Computed values

α-cristobalite SiO2(101) with 4.9 single silanols per nm², band of the Si-O stretch of OH bonded to Si (mixed with the motion of the slab's own bonds; one mode per cell) at the reacting site before the step O-HfBr3* + H2S → O-HfBr2(SH)* + HBr (earlier: HfBr4 binds at O-H and loses Br as HBr), 1.6 nm² cell by DFT (PBEsol) → mean bond length ⟨r⟩ of the stretching bonds 1.629 Å